CuFeIrO$_{6}$ in P$\bar{3}$1c by HSE06 => magnitude of the largest Fe magnetic moment within atomic spheres 3.89 μ_B, magnitude of the largest Ir magnetic moment within atomic spheres 1.08 μ_B, magnitude of the largest Cu magnetic moment within atomic spheres 0.97 μ_B, magnitude of the largest O magnetic moment within atomic spheres 0.19 μ_B
NbFeRhPt in Pmmm by r2SCAN => average volume per atom 14.5 Å³ per atom
Hf4TiC5 in I4/m by r2SCAN => unscreened Drude plasma frequency ħω_p 3.63 eV, energy of the lowest plasmon mode 16.31 eV, solar absorptance at zero transmittance 51 %, visible transmittance T$_{vis}$ at a film thickness of 10 nm 32 %, spectral width of the hyperbolic regime 0.00 eV, average imaginary part of the interband relative permittivity (800–2500 nm) 25
MgPt$_{7}$In$_{2}$P$_{2}$ in I4/mmm by r2SCAN => average net Bader charge per Mg atom 1.67 e, average net Bader charge per Pt atom -0.57 e, average net Bader charge per In atom 0.81 e, average net Bader charge per P atom 0.37 e